Within r2SCAN+rVV10+SOC, a substitutional Te impurity at the S site (Te$_\text{S}$) (site 4 of 4) in MgPb$_6$S$_7$ (space group P-1) (1 of 14 replaced) (remark: doubtful: it includes the strain energy of another functional's geometry) is found to have a ΔE$_{sub}$ of 0.92 eV.
Within r²SCAN, a substitutional Pt impurity at the Au site (Pt$_\text{Au}$) (14-fold site) in CaAu$_6$Si$_2$ (space group P4/mmm) (1 of 24 replaced) is found to have a ΔE$_{sub}$ of -0.24 eV.
A substitutional Al impurity at the As site (Al$_\text{As}$) (site 2 of 2) in Sc$_8$As$_3$Se$_4$ (space group C2/m) (1 of 6 replaced) was studied in mBEEF (remark: doubtful: it includes the strain energy of another functional's geometry), where its ΔE$_{sub}$ equals 2.92 eV.
Within r²SCAN, a substitutional P impurity at the Te site (P$_\text{Te}$) (next to 3 Mn and 1 Pd) in MnPdTe$_2$ (space group R3m) (1 of 14 replaced) (remark: doubtful: it includes the strain energy of another functional's geometry) is found to have a ΔE$_{sub}$ of 0.53 eV.
Within GGA-PBEsol, Sb substituting for Sn (4-fold site) in Pt2AgSn4 (space group R-3m) (1 in 16) is found to have a ΔE$_{sub}$ of 0.34 eV.
Within r²SCAN, a substitutional Si impurity at the Ga site (Si$_\text{Ga}$) (4-fold site) in La$_2$Au$_4$AgGa$_3$ (space group C222) (1 of 9 replaced) is found to have a ΔE$_{sub}$ of 0.13 eV.
Within SCAN, a substitutional Ag impurity at the Ta site (Ag$_\text{Ta}$) in TaSi$_2$ (space group P3$_2$12) (1 of 9 replaced) (remark: doubtful: it includes the strain energy of another functional's geometry) is found to have a ΔE$_{sub}$ of 3.82 eV.
Within TM, a substitutional Bi impurity at the Sb site (Bi$_\text{Sb}$) in Hf$_6$IrSb$_2$ (space group P31m) (1 of 6 replaced) (remark: doubtful: it includes the strain energy of another functional's geometry) is found to have a ΔE$_{sub}$ of 1.10 eV.
A substitutional Ti impurity at the Nb site (Ti$_\text{Nb}$) (next to 4 Nb and 12 V) in Nb$_3$V$_8$Mo (space group P3m1) (1 of 9 replaced) was studied in r2SCAN+D3(BJ)-ATM, where its ΔE$_{sub}$ equals 0.27 eV.
Within PET-OMat-S (machine-learned potential), a substitutional Sn impurity at the Pt site (Sn$_\text{Pt}$) in PtN$_2$ (space group Pa-3) (1 of 8 replaced) is found to have a ΔE$_{sub}$ of 0.36 eV.
Within HSE, Se substituting for O (site 5 of 6) in SrNb2O6 (space group P21/c) (1 in 24) is found to have a ΔE$_{sub}$ of 4.79 eV.
A substitutional Al impurity at the Si site (Al$_\text{Si}$) in Pd$_5$Si (space group Cmcm) (1 of 6 replaced) was studied in r²SCAN, where its ΔE$_{sub}$ equals -0.46 eV.